## hexagonal GaIrSc (space group P-62m), (10-10) surface plane, 6.1 Å film
PBEsol results
surface energy: 1.79 J/m²

## monoclinic Ag4Cu5 (space group C2/m)
r²SCAN-L results
remark: doubtful: it includes the strain energy of another functional's geometry
energy of formation: 0.07 eV per atom

## monoclinic AgGe2Sr2 (space group C2/m), (001) surface plane, 9.8 Å film
HSE06 results
remark: doubtful: it includes the strain energy of another functional's geometry
surface energy: 0.99 J/m²

## monoclinic Al4Co3Ni2Ru3 (space group P2/m)
PBEsol results
remark: without LO-TO splitting
top optical phonon: 378 cm⁻¹